DFT results

r²SCAN+rVV10 run on melt-quenched amorphous Ta0.87Zr0.13Ox (remark: a learned potential made the glass) finished: electronic contribution to the dielectric constant = 4.26, zero-frequency dielectric constant = 19.8
r²SCAN+rVV10 run on melt-quenched amorphous Si0.77Sr0.14Mg0.09Ox (remark: a learned potential made the glass) finished: electronic contribution to the dielectric constant = 2.33, zero-frequency dielectric constant = 5.59